| formula | symmetry | system | method | remark | result |
|---|---|---|---|---|---|
| BaPtAuBi2 | P21/m | (010) surface, 9.8 Å film | DFT (r2SCAN) | - | mean distance to the nearest neighbour 2.903 Å; distance between the film's outermost nuclei 8.123 Å; shortest distance between two atoms 2.696 Å |
| Rb2RhCo2S4 | Fmmm | - | HSE03 | - | calculated widest gap near the Fermi level 1.366 eV; calculated gap between filled and empty levels 1.366 eV; largest spin moment on one atom 1.223 μB |
| Pb3Cd2S5 | C2/m | - | DFT (r2SCAN) | - | mean electron mass 0.32 m_e |
| (110) ordered Ga0.4Al0.6N surface | I4/mmm | t_film = 8.2 Å | optPBE-vdW | - | electron affinity 3.38 eV |
| (100) AcZnPO surface | P4/nmm | t_film = 10.2 Å | r²SCAN+D3(BJ) | - | calculated smallest direct gap 1.381 eV |
| Pd4Sn | Fdd2 | - | DFT (PBEsol) | - | density of states within about 0.4 eV of the Fermi level 0.636 states/eV per atom |
| Al2In2PAsSb2 | Amm2 | - | DFT (PBEsol) | - | volume 27.7 Å³/atom |
| Co2ZrSi2 | I4/mmm | vanadium substitutional on Zr, 1 of 5 replaced | optPBE-vdW | - | density of states within about 0.4 eV of the Fermi level 0.638 states/eV per atom; spin polarisation near the Fermi level 5.36 %; net spin moment of the cell 1.321 μB; largest spin moment on one atom 1.292 μB |
| RuPt2 | I4/mmm | neutral Ru vacancy, 27-atom cell, Ru-rich growth conditions | r²SCAN+SOC | - | defect formation energy 0.63 eV |
| TaNb2MoCo8 | P-4m2 | Hf substitutional on Nb, 1 of 4 replaced | DFT (r2SCAN) | doubtful: the cells may be in different spin or electronic states, so their differences needn't come from the stated change | substitution energy -3.02 eV |
| ScSbS3 | P21/m | - | PET-MAD-S 1.6+D3(BJ) (machine-learned potential) | - | volume 23.1 Å³/atom |
| Sc2Pd3Sn2 | R3m | (11-20) surface, 4.5 Å film | DFT (r2SCAN) | - | surface energy 1.22 J/m2 |
| Hf3Zr3TiN7 | I4mm | - | mBEEF | doubtful: it includes the strain energy of another functional's geometry | energy of formation -1.81 eV/atom |
| Ti3Ga | - | (111)-oriented film, ~9 Å thick, outermost Ga replaced by Al | optB86b-vdW+SOC | - | net moment 0.25 μB/atom |
| (11-20) AuCu2Sn3 surface | R-3 | t_film = 7.3 Å | hybrid DFT (HSE06) | doubtful: it includes the strain energy of another functional's geometry | surface energy 0.79 J/m2 |
| ZrTiSi | - | (001) film, about 7 Å thick (on the ordered crystal's own axes), with Nb for the outermost Zr | DFT (PBEsol) | - | mean distance to the nearest neighbour 2.649 Å; height between the outermost atoms 4.413 Å; distance from a replaced site to the nearest atom of the rest of the film 2.654 Å |
| Lu3Ru2Ge3 | Cmcm | - | DFT (r2SCAN) | - | energy of formation -0.83 eV/atom |
| YPd4P2 | C2/m | Ni substitutional on Pd (site 2 of 2), 1 of 16 replaced | DFT (r2SCAN) | - | lattice constant a 4.080 Å; lattice constant b 13.04 Å; lattice constant c 4.157 Å; mean distance from the doped site to its 2 nearest neighbours 2.220 Å; change in volume per atom -1.087 % |
| Pb7SnSe8 | P-1 | neutral Sn-on-Se antisite (site 4 of 4), 32-atom cell | DFT (r2SCAN) | - | mean outward shift of the defect site's first shell of neighbours 0.001 Å; largest shift of a host atom 0.124 Å |
| HfZr2S6 | P-31m | sheet, 1 layer | r²SCAN+D3(BJ) | - | electron affinity 5.19 eV |
| SrNi12B6 | R-3m | Au substitutional on Ni (3-fold site), 4.17% Au substitution | optB88-vdW | - | density of states within about 0.4 eV of the Fermi level 0.491 states/eV per atom |
| TiMoCu | P4/nmm | - | DFT (PBEsol) | without LO-TO splitting | top optical phonon 292 cm-1 |
| WTiMo2S8 | P3m1 | neutral W antisite on the Mo site (site 2 of 2), simulation box of 36 atoms | GFN1-xTB (tight binding) | doubtful: it relaxed to a cell whose proportions differ from the given one's by over 8% | density of states within about 0.4 eV of the Fermi level 0.290 states/eV per atom |
| Hf2Ge | P-62m | neutral Hf vacancy (11-fold site), simulation box of 27 atoms | DFT (r2SCAN) | - | density of states within about 0.4 eV of the Fermi level 0.616 states/eV per atom |